DFT results

Task: estimate the harmonic transition-state theory on rev-vdW-DF2 result for bond scission in RhCl(CO)<sub>2</sub>* to give RhCl(CO)* and CO* on Rh(211) with a pre-existing CH<sub>3</sub> adlayer of density 7.5 nm⁻² (1.07 nm² cell) (remark: this method missed its lab check on clean surfaces' barriers; the layer rearranges into a higher form than its reference, and a lower one may exist; may be too fast, as any rise to the separated fragments isn't counted).
Answer: log10 of the forward rate constant in s⁻¹ (200 °C) 8.5, log10 of the forward rate constant in s⁻¹ (300 °C) 9.3, log10 of the forward rate constant in s⁻¹ (400 °C) 9.9 and log10 of the reaction probability per collision from the gas (300 °C, if the layer doesn't block it) 0.0

Task: estimate the harmonic transition-state theory on rev-vdW-DF2 result for the reaction IrCp(CO)2* → Ir(cyclo[CCHCHCHCH])(CO)2* + H* on Ir(111) precovered with 1.9 (Cp) per nm² (1.61 nm² cell) (remark: this method missed its lab check on clean surfaces' barriers; an adsorbate's ring lies on the surface, and has nearly left its metal; the layer has a lower arrangement that the search missed; may be too fast, as any rise to the separated fragments isn't counted).
Answer: log10 of the forward rate constant in s⁻¹ (200 °C) 8.3, log10 of the forward rate constant in s⁻¹ (300 °C) 9.3 and log10 of the forward rate constant in s⁻¹ (400 °C) 9.9

Task: estimate the harmonic transition-state theory on rev-vdW-DF2 result for the formation of 2 H* from surface-bound H<sub>2</sub> on the (110) facet of Mo with an adlayer of 2.3 acetylacetonate ligands per nm² (1.75 nm² cell, acac: acetylacetonate) (remark: this method missed its lab check on clean surfaces' barriers; the layer has a lower arrangement that the search missed).
Answer: log10 of the forward rate constant in s⁻¹ (200 °C) 13.0, log10 of the forward rate constant in s⁻¹ (300 °C) 13.1, log10 of the forward rate constant in s⁻¹ (400 °C) 13.1, log10 of the backward rate constant in s⁻¹ (300 °C, per site at unit coverages) 5.5 and log10 of the reaction probability per collision from the gas (300 °C, if the layer doesn't block it) 0.0